compound  symmetry  system  functional  remark  nearest-neighbor Mn-O distance (charge state +3) [Å]  manganese displacement from the lattice site in the +3 charge state [Å]
HfZrO4  #2  Mn(Zr), ordered phase of the alloy  DFT-r2SCAN  this charge state isn't settled  1.70  0.61